Calculated properties

Na₂Ag₂HfTe₄ (sodium silver hafnium telluride) (#12)
functional: r²SCAN+rVV10
V_zz(Na): 0.46 ×10²¹ V/m²
EFG asymmetry parameter η at the Na site: 0.32
magnitude of e²qQ/h at the Na site: 1.16 MHz
max. NQR freq. (Na): 0.588 MHz
V_zz(Ag): 0.60 ×10²¹ V/m²
EFG asymmetry parameter η at the Ag site: 0.01

V₄GeC₂S (#187)
functional: r2SCAN meta-GGA
V_zz(S): 2.04 ×10²¹ V/m²
EFG asymmetry parameter η at the S site: 0.00
magnitude of e²qQ/h at the S site: 3.43 MHz
max. NQR freq. (S): 1.71 MHz

CaZnSi₂O₆ (#15)
functional: r2SCAN meta-GGA
V_zz(Ca): 3.11 ×10²¹ V/m²
EFG asymmetry parameter η at the Ca site: 0.40
magnitude of e²qQ/h at the Ca site: 3.07 MHz
max. NQR freq. (Ca): 0.647 MHz
V_zz(Zn): -9.46 ×10²¹ V/m²
EFG asymmetry parameter η at the Zn site: 0.03

Hf-Cu-Au compound Hf₄CuAu (#123)
functional: r2SCAN meta-GGA
V_zz(Cu): -4.97 ×10²¹ V/m²
EFG asymmetry parameter η at the Cu site: 0.00
magnitude of e²qQ/h at the Cu site: 26.4 MHz
max. NQR freq. (Cu): 13.2 MHz

Pd2CuIn (P4/mmm)
functional: r2SCAN meta-GGA
V_zz(Pd): -6.12 ×10²¹ V/m²
EFG asymmetry parameter η at the Pd site: 0.84
magnitude of e²qQ/h at the Pd site: 97.7 MHz
max. NQR freq. (Pd): 26.5 MHz
V_zz(Cu): -2.84 ×10²¹ V/m²
EFG asymmetry parameter η at the Cu site: 0.00

Cr₂ZrO₇ (chromium zirconium oxide) (#58)
functional: r²SCAN+U
V_zz(Cr): 0.35 ×10²¹ V/m²
EFG asymmetry parameter η at the Cr site: 0.26
magnitude of e²qQ/h at the Cr site: 1.28 MHz
max. NQR freq. (Cr): 0.646 MHz
V_zz(Zr): 0.50 ×10²¹ V/m²
EFG asymmetry parameter η at the Zr site: 0.68

BaZnSi (barium zinc silicide) (#194)
functional: r2SCAN meta-GGA
V_zz(Ba): -7.11 ×10²¹ V/m²
EFG asymmetry parameter η at the Ba site: 0.00
magnitude of e²qQ/h at the Ba site: 40.6 MHz
max. NQR freq. (Ba): 20.3 MHz
V_zz(Zn): 11.4 ×10²¹ V/m²
EFG asymmetry parameter η at the Zn site: 0.00

Zn₄B₆O₁₂S (#217)
functional: r2SCAN meta-GGA
V_zz(S): 0.00 ×10²¹ V/m²

NaTlThCl₆ (sodium thallium thorium chloride) (#163)
functional: r²SCAN+rVV10
V_zz(Na): 0.04 ×10²¹ V/m²
EFG asymmetry parameter η at the Na site: 0.00
magnitude of e²qQ/h at the Na site: 0.101 MHz
max. NQR freq. (Na): 0.051 MHz
V_zz(Tl): 1.29 ×10²¹ V/m²
EFG asymmetry parameter η at the Tl site: 0.00

Ti5Ta4Nb (C2/m)
functional: r2SCAN meta-GGA
V_zz(Nb): 3.14 ×10²¹ V/m²
EFG asymmetry parameter η at the Nb site: 0.34
magnitude of e²qQ/h at the Nb site: 24.3 MHz
max. NQR freq. (Nb): 4.01 MHz

ScNiGe (scandium nickel germanide) (#62)
functional: r2SCAN meta-GGA
V_zz(Sc): -0.62 ×10²¹ V/m²
EFG asymmetry parameter η at the Sc site: 0.56
magnitude of e²qQ/h at the Sc site: 3.29 MHz
max. NQR freq. (Sc): 0.682 MHz
V_zz(Ni): 2.40 ×10²¹ V/m²
EFG asymmetry parameter η at the Ni site: 0.77

NiMoO4·H2O (C2/c)
functional: r²SCAN+U
V_zz(Ni): 6.38 ×10²¹ V/m²
EFG asymmetry parameter η at the Ni site: 0.30
magnitude of e²qQ/h at the Ni site: 25.0 MHz
max. NQR freq. (Ni): 12.7 MHz
V_zz(Mo): -3.12 ×10²¹ V/m²
EFG asymmetry parameter η at the Mo site: 0.98

ZrVB₄ (zirconium vanadium boride) (#191)
functional: r2SCAN meta-GGA
V_zz(Zr): 4.75 ×10²¹ V/m²
EFG asymmetry parameter η at the Zr site: 0.00
magnitude of e²qQ/h at the Zr site: 20.2 MHz
max. NQR freq. (Zr): 6.06 MHz
V_zz(V): -0.34 ×10²¹ V/m²
EFG asymmetry parameter η at the V site: 0.00

SrY2Se4 (Pnma)
functional: r²SCAN+rVV10
V_zz(Sr): 0.42 ×10²¹ V/m²
EFG asymmetry parameter η at the Sr site: 0.54
magnitude of e²qQ/h at the Sr site: 3.11 MHz
max. NQR freq. (Sr): 0.506 MHz

La-Sc-Mg compound La₁₄ScMg (#123)
functional: r2SCAN meta-GGA
V_zz(Sc): -0.63 ×10²¹ V/m²
EFG asymmetry parameter η at the Sc site: 0.00
magnitude of e²qQ/h at the Sc site: 3.36 MHz
max. NQR freq. (Sc): 0.720 MHz
V_zz(Mg): 0.05 ×10²¹ V/m²
EFG asymmetry parameter η at the Mg site: 0.00

Sr₃MnN₃ (strontium manganese nitride) (#176)
functional: r2SCAN meta-GGA
V_zz(Sr): 8.49 ×10²¹ V/m²
EFG asymmetry parameter η at the Sr site: 0.08
magnitude of e²qQ/h at the Sr site: 62.6 MHz
max. NQR freq. (Sr): 10.4 MHz
V_zz(Mn): 1.65 ×10²¹ V/m²
EFG asymmetry parameter η at the Mn site: 0.00